Simulation summary

Q: What does r2SCAN give for Bi$_2$Si$_3$O$_8$Br in P1, No. 1 (far pair)?
A: The shortest Br–Br distance is 5.141 Å.